Calculated properties

PET-OMat-S (machine-learned potential) predicts that the Co3PdNi2(11-20) surface (space group P-6m2) (thickness t = 3.8 Å) has a surface energy σ of 2.1 J m-2.

r²SCAN gives Cd8S7Se (space group R3m) a calculated largest spacing between adjacent energy levels near the Fermi level of 1.178 eV and a calculated highest occupied to lowest unoccupied eigenvalue gap of 1.178 eV.

r²SCAN predicts that a nanosheet of WMoSSe3 (space group Pmc21) (layer count 1) (remark: doubtful: it includes the strain energy of another functional's geometry) has a formation energy per atom of -0.7 eV atom⁻¹.

LDA predicts that the (11-20) surface of CsGaBiH (space group P3m1) (9.1 Å film) (remark: doubtful: it includes the strain energy of another functional's geometry) has a surface energy σ of 0.4 J m-2.

vdW-DF2 predicts that the (100) surface of CaAu2Al (space group Pnma) (11.2 Å film) has a density of states within about 0.2 eV of the Fermi energy of 0.481 states/eV per atom.

HSE gives the Zr3Au2Zn4(001) surface (space group C2/m) (thickness t = 7.0 Å) a work function Φ of 4.1 eV.

DD-RSH-CAM gives In substituting for Mn in ScMnF5 (space group C2/c) (1 in 4) (remark: doubtful) a calculated largest spacing between adjacent energy levels near the Fermi level of 4.008 eV.

GGA-PBEsol gives the YbNi2Ge2(100) surface (space group I4/mmm) (thickness t = 6.0 Å) (remark: doubtful) a density of states within about 0.2 eV of the Fermi energy of 1.407 states/eV per atom.